First-principles data

Crystal  Space group  System  Functional  Result  experiment
IrSn2(111)  Fm-3m  11.0 Å thick film  LDA  theoretical E_g 0.00 eV  bulk IrSn2 (Fm-3m): band gap = 0 eV (a metal, no gap)
Tl2BiAsCl8  Immm  -  SevenNet-l3i5 (machine-learned potential)  mean atomic volume 34.9 Å3/atom  -